Calculated properties

transition-state theory on r2SCAN+rVV10 predicts that the etch step (*Si)SiCl3 → *SiCl + SiCl2(g) (SiCl2 leaving; once the site has reacted with 2 HCl) on dimer-reconstructed Si(100)-(2×1) surface with each dimer atom capped by one Cl (1.18 nm² surface cell) (remark: this method missed its lab check on barriers; includes the strain of a crowded layer) has a log10 of the barrier-crossing rate constant in s⁻¹ at 25 °C of -15.6, a log10 of the barrier-crossing rate constant in s⁻¹ at 250 °C of -3.3 and a log10 of the barrier-crossing rate constant in s⁻¹ at 600 °C of 3.3.